hydroxylated monoclinic HfO2(-111), with 2.3 terminal OH and 2.3 bridging OH per nm², band of the bend of OH bonded to Ga and Hf (the lower in wavenumber of 2 such; one mode per cell) at the reacting site after the step O-H* + GaEt3 → O-GaEt2* + C2H6, 1.3 nm² cell by PBEsol (remark: such values missed their lab check in r2SCAN+rVV10; the product may have lower forms) → harmonic wavenumber 593 cm-1